Calculated properties

| Compound | Symmetry | System | experiment | Theory | Remark | Result |
|---|---|---|---|---|---|---|
| W3ZrS4Se4 | P-6m2 | +2.4% biaxial strain in the (0001) plane | - | PBE+D3(BJ) | - | density of electronic states g(E) within roughly 0.4 eV on either side of the Fermi level 0.182 states/eV per atom; strain energy 12.88 meV/atom; mean in-plane normal stress in the tension-positive convention 4.423 GPa |
| orthorhombic Pt₇Si₄ | Imm2 | biaxially strained by +1% in the (100) plane, cell otherwise fixed | - | WC | - | density of electronic states g(E) within roughly 0.4 eV on either side of the Fermi level 0.331 states/eV per atom |
| monoclinic AlB₃P₄ | C2/m | - | - | DFT (LDA) | - | density of electronic states g(E) within roughly 0.4 eV on either side of the Fermi level 0.092 states/eV per atom |
| monoclinic Ru₂Ni₆GeSi₃ | Pm | - | - | vdW-DF-C09 | - | density of electronic states g(E) within roughly 0.4 eV on either side of the Fermi level 0.630 states/eV per atom |
| orthorhombic W₂GeSiO₈ | Cmmm | - | - | DFT-PBE | - | density of electronic states g(E) within roughly 0.4 eV on either side of the Fermi level 0.121 states/eV per atom |
| trigonal Pb₃C₂Ge | P3m1 | - | - | rev-vdW-DF2 | - | density of electronic states g(E) within roughly 0.4 eV on either side of the Fermi level 0.257 states/eV per atom |
| Co2SiO4 | Fd-3m | spins ferromagnetic | Co2SiO4 (Pnma): ordered moment 3.35 μB (single crystal, for Co, 2.5 K, Co2 (4c) site, neutron diffraction) | SCAN | - | density of electronic states g(E) within roughly 0.4 eV on either side of the Fermi level 0.569 states/eV per atom; spin polarization ratio near the Fermi energy -99.28 %; highest spin moment of any atom 2.687 μB |
| monoclinic TiHf₂NbO₈ | P2 | - | - | DFT-r2SCAN | doubtful: the average over energy may be far from the value at the Fermi level itself, and can even change the other way | density of electronic states g(E) within roughly 0.4 eV on either side of the Fermi level 0.230 states/eV per atom; spin polarization ratio near the Fermi energy 81.35 % |